Calculated properties

With r2SCAN, we obtain for CrSe₈Ti₄ [C2/m] an elastic stiffness constant C46 of -6.0 GPa. With r2SCAN+rVV10, we obtain for La4SbSeS2 [P2/m] an elastic stiffness constant C46 of 26.5 GPa. With r2SCAN, we obtain for C₄Er₄Ni₁₃ [Cmmm] an elastic stiffness constant C11 of 296 GPa, an elastic stiffness constant C12 of 143 GPa, an elastic stiffness constant C13 of 105 GPa, an elastic stiffness constant C22 of 277 GPa, an elastic stiffness constant C23 of 116 GPa and an elastic stiffness constant C33 of 291 GPa. Calculations on Ru₂Sc₅ [C2/c] with r2SCAN yield an elastic stiffness constant C11 of 120 GPa, an elastic stiffness constant C12 of 55.6 GPa, an elastic stiffness constant C13 of 66.4 GPa, an elastic stiffness constant C22 of 94.4 GPa, an elastic stiffness constant C23 of 78.2 GPa and an elastic stiffness constant C33 of 120 GPa. Calculations on AlCoRuTi [F4̄3m] with r2SCAN yield an elastic stiffness constant C11 of 405 GPa, an elastic stiffness constant C12 of 122 GPa and an elastic stiffness constant C44 of 132 GPa. With r2SCAN, we obtain for AgGa₂Nb [P4/mmm] an elastic stiffness constant C11 of 213 GPa, an elastic stiffness constant C12 of 104 GPa, an elastic stiffness constant C13 of 99.5 GPa, an elastic stiffness constant C33 of 214 GPa, an elastic stiffness constant C44 of 59.1 GPa and an elastic stiffness constant C66 of 92.9 GPa. Calculations on La₅P₄S [I4/mmm] with r2SCAN+rVV10 yield an elastic stiffness constant C11 of 140 GPa, an elastic stiffness constant C12 of 70.5 GPa, an elastic stiffness constant C13 of 29.0 GPa, an elastic stiffness constant C33 of 184 GPa, an elastic stiffness constant C44 of 34.4 GPa and an elastic stiffness constant C66 of 78.0 GPa. Calculations on EuKO₉P₃ [P6̄c2] with r2SCAN yield an elastic stiffness constant C11 of 59.5 GPa, an elastic stiffness constant C12 of 26.4 GPa, an elastic stiffness constant C13 of 32.8 GPa, an elastic stiffness constant C33 of 62.5 GPa and an elastic stiffness constant C44 of 8.2 GPa. With r2SCAN, we obtain for Ca₄K₂O₁₆Si₄U [P1̄] an elastic stiffness constant C11 of 135 GPa, an elastic stiffness constant C12 of 48.1 GPa, an elastic stiffness constant C13 of 30.5 GPa, an elastic stiffness constant C22 of 147 GPa, an elastic stiffness constant C23 of 51.2 GPa and an elastic stiffness constant C33 of 147 GPa. With r2SCAN, we obtain for paolovite (Pd₂Sn) an elastic stiffness constant C11 of 167 GPa, an elastic stiffness constant C12 of 122 GPa, an elastic stiffness constant C13 of 102 GPa, an elastic stiffness constant C22 of 208 GPa, an elastic stiffness constant C23 of 131 GPa and an elastic stiffness constant C33 of 224 GPa. With r2SCAN, we obtain for laurionite-type lead hydroxide iodide an elastic stiffness constant C11 of 35.3 GPa, an elastic stiffness constant C12 of 16.9 GPa, an elastic stiffness constant C13 of 16.6 GPa, an elastic stiffness constant C22 of 52.9 GPa, an elastic stiffness constant C23 of 15.8 GPa and an elastic stiffness constant C33 of 39.4 GPa. With r2SCAN, we obtain for Au₂NOSc₆ [Fm3̄m] an elastic stiffness constant C11 of 226 GPa, an elastic stiffness constant C12 of 80.3 GPa and an elastic stiffness constant C44 of 77.3 GPa. Calculations on Ba5SrZn6 [Cmmm] with r2SCAN yield an elastic stiffness constant C44 of 17.9 GPa, an elastic stiffness constant C55 of 17.9 GPa and an elastic stiffness constant C66 of 13.5 GPa. With r2SCAN, we obtain for ordered LaRhGe₀.₅Si₀.₅ [P4mm] an elastic stiffness constant C11 of 146 GPa, an elastic stiffness constant C12 of 61.6 GPa, an elastic stiffness constant C13 of 45.2 GPa, an elastic stiffness constant C33 of 47.1 GPa, an elastic stiffness constant C44 of 28.1 GPa and an elastic stiffness constant C66 of 91.5 GPa. With r2SCAN, we obtain for beta-disilver telluride [P2₁/c] an elastic stiffness constant C11 of 96.4 GPa, an elastic stiffness constant C12 of 43.2 GPa, an elastic stiffness constant C13 of 54.4 GPa, an elastic stiffness constant C22 of 73.5 GPa, an elastic stiffness constant C23 of 40.7 GPa and an elastic stiffness constant C33 of 87.4 GPa. Calculations on AgBaCa₂F₈ [P1̄] with r2SCAN yield an elastic stiffness constant C24 of -11.8 GPa, an elastic stiffness constant C25 of -2.3 GPa, an elastic stiffness constant C26 of 0.5 GPa, an elastic stiffness constant C34 of 1.4 GPa, an elastic stiffness constant C35 of 0.7 GPa and an elastic stiffness constant C36 of 0.6 GPa.